{"formula": "S3O4Cl4", "sg": "P1", "xc": "rev-vdW-DF2", "calculated least direct gap [eV]": 2.59}